| formula | space group | case | method | remark | result |
|---|---|---|---|---|---|
| ilmenite-type zinc metagermanate | #148 | shear strain of +4.5% between the [1-100] and [0001] directions | PBEsol | doubtful | orientationally averaged effective hole mass (harmonic average) 2.325 m₀ |
| InGaS3 | Cmc21 | +2.4% biaxial strain in the (010) plane | rev-vdW-DF2 | doubtful | orientationally averaged effective hole mass (harmonic average) 0.766 m₀ |
| Al8P7As | Fmm2 | - | r²SCAN | - | orientationally averaged effective hole mass (harmonic average) 0.355 m₀; modulus of rigidity (Hill average) 51.29 GPa; modulus of elasticity (Hill average) 129.1 GPa; Poisson's ratio (Hill) 0.259; hardness (Vickers, empirical estimate) 7.745 GPa |
| AlGaO3 | #15 | (001) in-plane biaxial strain of -0.8% | SOGGA | - | orientationally averaged effective hole mass (harmonic average) 1.963 m₀ |
| C26H18N4Ni | #36 | at 3 GPa | rVV10 | doubtful | orientationally averaged effective hole mass (harmonic average) 2.996 m₀ |
| HCl | Pnma | at 6 GPa | SCAN | - | orientationally averaged effective hole mass (harmonic average) 1.059 m₀ |
| Al2C6Cl10N2S4 | #2 | at 1.5 GPa | BEEF-vdW | - | orientationally averaged effective hole mass (harmonic average) 3.114 m₀ |
| zinc aluminum selenide | #166 | - | LDA | - | orientationally averaged effective hole mass (harmonic average) 0.627 m₀ |
| NiAs-type MgTe | P63/mmc | +1% uniaxial strain along [1-100] | PBEsol | - | orientationally averaged effective hole mass (harmonic average) 0.288 m₀; strain energy 0.479 meV atom⁻¹; longitudinal stress in uniaxial tension (+) or compression (−) 0.606 GPa |
| YSc3In2N6 | Amm2 | -3.6% biaxial strain in the (001) plane | rSCAN | - | orientationally averaged effective hole mass (harmonic average) 0.524 m₀; strain energy 39.79 meV atom⁻¹; average of the two in-plane principal stresses (tension taken as positive) -14.37 GPa |
| Cl6CsIrMg | #149 | - | PBEsol | doubtful | orientationally averaged effective hole mass (harmonic average) 3.254 m₀ |
| C4FeO4 | #72 | +2% [100] uniaxial strain | rev-vdW-DF2 | - | orientationally averaged effective hole mass (harmonic average) 2.440 m₀; strain energy 0.060 meV atom⁻¹; longitudinal stress in uniaxial tension (+) or compression (−) 0.354 GPa |
| BiCa2CsO5 | #71 | - | LDA | doubtful | orientationally averaged effective hole mass (harmonic average) 1.797 m₀ |
| B3InN4 | #38 | - | r²SCAN | - | orientationally averaged effective hole mass (harmonic average) 0.599 m₀ |
| ordered Rb0.5Li1.5S | #12 | - | r²SCAN | - | orientationally averaged effective hole mass (harmonic average) 1.605 m₀ |
| C16H10CdN4O2 | #2 | - | LDA | - | orientationally averaged effective hole mass (harmonic average) 2.510 m₀ |